Simulation summary

When the reaction OctPO3H2 → C8H18O3P* + H* (by O-H scission, with the H going to the surface's N; OctPO3H2 = octylphosphonic acid) on clean TiN(100) (1.78 nm² cell) is calculated with r2SCAN+rVV10, the d(H–N) of the new bond in the product is 1.02 angstrom.